Simulation summary

Crystal; Case; Theory; Remark; E_ads before reaction (negative = bound) [eV]; Reaction energy with the separated reactants as the zero of energy, to the product [eV]
Si(001)-(2×1):H surface, apart from the reacting sites; reaction SiH2I2(g) → SiH2I* + I* (dissociative adsorption) at the two atoms of one dimer (bare Si and bare Si), surface supercell of 2.36 nm²; HSE06-D3(BJ)//r²SCAN+rVV10; not checked against measurements; -0.91; -3.06